DFT results

We ran r2SCAN on SnGe3 (P3m1, #156) and found that its near-Fermi-level density of states (DOS, window half-width ≈ 0.4 eV) is 0.073 states/eV per atom. We ran PBE on the (10-10) facet of LiAuSn (P63/mmc, #194) (thickness t = 8.2 Å) and found that its average nearest-neighbor distance is 2.830 angstrom, its film thickness (nucleus to nucleus) is 6.931 angstrom and its shortest interatomic contact is 2.706 angstrom. When 2H-TaS2 (P63/mmc) is calculated with PBE+D3(BJ), the near-Fermi-level density of states (DOS, window half-width ≈ 0.2 eV) is 0.747 states/eV per atom. When the (101) surface of Zr2Ni (I4/mcm) (8.0 Å film) is calculated with PBEsol, the average nearest-neighbor distance is 2.589 angstrom, the film thickness (nucleus to nucleus) is 6.569 angstrom and the shortest interatomic contact is 2.527 angstrom. When InScTe3 (Cm) is calculated with SevenNet-l3i5+D3(BJ) (machine-learned potential), the formation energy from the elements is -0.72 eV/atom. We ran PBE on the (001) facet of scheelite-type AgO4I (thickness t = 11.7 Å) (remark: doubtful: it includes the strain energy of another functional's geometry) and found that its surface formation energy is 0.06 J m-2. We ran HSE06@PBE on a (110) film of GaN (≈8-Å-thick layer) and found that its ionization potential is 6.59 eV. We ran PET-OMAD-S (machine-learned potential) on In2Ga3As4Sb (R3m) and found that its bulk modulus B is 54 GPa. We ran PET-OMat-S (machine-learned potential) on a neutral Ne interstitial in YNiSb (F-43m) (24-atom cell, from the pure elements) and found that its formation energy E_f is 1.49 eV. When an I atom occupying a Te lattice site in LuTe (P63/mmc, #194) (I doping level: 12.5%) is calculated with PBEsol, the near-Fermi-level density of states (DOS, window half-width ≈ 0.4 eV) is 0.676 states/eV per atom. When the (010) facet of WSiGe (Pmmn, #59) (thickness t = 16.0 Å) is calculated with r2SCAN (remark: doubtful: it includes the strain energy of another functional's geometry), the surface formation energy is 2.08 J m-2. When Ca2AuN (Cmcm) is calculated with PBEsol, the formation energy from the elements is -0.83 eV/atom. We ran PBE on the (010) facet of CGeSi4 (Imm2, #44) (thickness t = 7.2 Å) (remark: doubtful: it includes the strain energy of another functional's geometry) and found that its surface formation energy is 1.03 J m-2. When Cs2PbO3 (Cmcm, #63) is calculated with HSE06@PBE, the calculated largest energy gap near the Fermi level is 2.968 eV and the calculated gap between the highest occupied and lowest unoccupied levels is 2.968 eV. When GaAl3O6 (R-3, #148) is calculated with PET-MAD-S 1.6 (machine-learned potential), the average volume per atom is 9.3 A^3/atom. We ran RPBE on a (001) film of WSi2 (about 12 Å thick, with As for the outermost Si) and found that its vacuum work function is 4.68 eV. We ran LDA on WReS3Te (P21/m, #11) (remark: doubtful: it includes the strain energy of another functional's geometry) and found that its formation energy from the elements is -0.54 eV/atom. When the (010) facet of NiCu5 (Cmmm, #65) (thickness t = 5.3 Å) is calculated with PBEsol, the surface formation energy is 1.82 J m-2. When beta-SbO2 is calculated with LAK (remark: doubtful: it includes the strain energy of another functional's geometry), the formation energy from the elements is -1.67 eV/atom. In experiments on SbO2 (phase not stated), the formation enthalpy is -113.5 kcal/mol (298 K). We ran PBEsol on Fe6Sn3Si2Ge (P-6m2, #187) and found that its formation energy from the elements is -0.14 eV/atom. When the (010) facet of C54 TiSi2 (Fddd, #70) (thickness t = 10.3 Å) is calculated with PBE, the near-Fermi-level density of states (DOS, window half-width ≈ 0.2 eV) is 0.543 states/eV per atom. We ran WC on a neutral vacancy on the Sr sublattice in SrLaGaO4 (Imm2, #44) (biaxially strained by -1.5% in the (100) plane, supercell of 35 atoms, pure-element chemical potentials) (remark: doubtful: it includes the strain energy of another functional's geometry) and found that its formation energy E_f is 8.87 eV. When a sheet of MgGe3O4 is calculated with LDA (remark: doubtful), the E_vac − E_CBM is 3.59 eV. We ran PBEsol on a neutral Cu-on-Ag antisite defect in AgCuI2 (P3m1, #156) (36-atom simulation cell) and found that its calculated largest energy gap near the Fermi level is 0.999 eV and its calculated gap between the highest occupied and lowest unoccupied levels is 0.999 eV.